Simulation summary

Crystal & Functional & Remark & Forward activation barrier from the adsorbed reactant [eV] \\
\hline
elementary step MoO$_2$(C$_2$H$_4$)I* + * → MoO$_2$I* + C$_2$H$_4$* on Mo(110) & r2SCAN+rVV10//rev-vdW-DF2 & the same calculation in rev-vdW-DF2 missed its lab check & 0.70 \\